{"compound": "PdAu", "space_group": "R-3m", "system": "neutral Pd-on-Au antisite, under -0.5% of biaxial strain in the (0001) plane ({111} on the underlying cubic axes), 32-atom cell", "method": "PBEsol", "remark": "doubtful", "density of states within about 0.4 eV of the Fermi level [states/eV per atom]": 0.727}